{"compound": "rhombohedral Cu2Ga2O5 (copper gallium oxide)", "space_group": "R3m, No. 160", "method": "r2SCAN+D3(BJ)", "density of states within about 0.2 eV of the Fermi energy [states/eV per atom]": 0.276, "DOS spin polarization near E_F [%]": -99.96, "largest local magnetic moment (spin contribution) [μB]": 0.661}
{"compound": "hexagonal Ti3CuN (titanium copper nitride)", "space_group": "P6_3/mmc, No. 194", "method": "DFT-r2SCAN", "density of states within about 0.2 eV of the Fermi energy [states/eV per atom]": 0.697}
{"compound": "tetragonal intermetallic Y3NiAg2", "space_group": "P4/mmm, No. 123", "method": "DFT-r2SCAN", "density of states within about 0.2 eV of the Fermi energy [states/eV per atom]": 0.694, "Voigt–Reuss–Hill shear modulus [GPa]": 29.25, "VRH-averaged elastic modulus E [GPa]": 77.89, "elastic stiffness constant C11 [GPa]": 117.1, "elastic stiffness constant C12 [GPa]": 53.30, "elastic stiffness constant C13 [GPa]": 59.06}
{"compound": "chalcopyrite CuTlTe2", "method": "rev-vdW-DF2", "density of states within about 0.2 eV of the Fermi energy [states/eV per atom]": 0.134}